Calculated properties

| Crystal | Case | Functional | Remark | Result |
|---|---|---|---|---|
| low-cristobalite SiO₂(101) (single-silanol coverage: 4.9 nm⁻²) | band of the rock of CH3 bonded to Si (the highest in wavenumber of 3 such; 3 modes per cell) at the reacting site before the step O-SiMe3* + [AlMe2(OiPr)]2 → O-Al2Me3(OiPr)2* + SiMe4 (earlier: SiMe3(NMe2) binds at O-H and loses NMe2 as HNMe2), 1.6 nm² cell | rev-vdW-DF2 | such values missed their lab check in r2SCAN+rVV10 | harmonic vibrational frequency (intensity-weighted average) 839 cm^-1 |
| amorphous InGaZnO₄ surface carrying 6.9 × 10¹⁴ OH/cm² | band of the O-H stretch of hydrogen-bonded OH bonded to Al and In (one mode per cell) at the reacting site after the step O-AlCl2* + H2O → O-AlCl(OH)* + HCl (earlier: AlCl3 monomer binds at O-H and loses Cl as HCl), 1.2 nm² cell | rev-vdW-DF2 | such values missed their lab check in r2SCAN+rVV10; one small patch, and a learned potential made the glass; the product may have lower forms | harmonic frequency 3158 cm^-1 |
| OH-covered monoclinic HfO₂(-111) (2.3 terminal OH nm⁻², 2.3 bridging OH nm⁻²) | band of the bend of OH bonded to two Hf (the lower in wavenumber of 2 such; one mode per cell) at the reacting site before the step O-H* + InMe3 → O-InMe2* + CH4, 1.3 nm² cell | GGA-PBEsol | such values missed their lab check in r2SCAN+rVV10 | harmonic frequency 1022 cm^-1 |
| β-Si₃N₄(0001) surface terminated with 6.0 NH₂ and 6.0 NH per nm² | band of the rock of CH2 bonded to two C (mixed with the rock of CH3 bonded to C; one mode per cell) at the reacting site after the step N-H* + Ru(EtCp)(dmpd) → N-Ru(EtCp)* + Hdmpd (dmpd = 2,4-dimethylpentadienyl), 1.5 nm² cell | GGA-PBEsol | such values missed their lab check in r2SCAN+rVV10; the product may have lower forms | harmonic frequency 753 cm^-1 |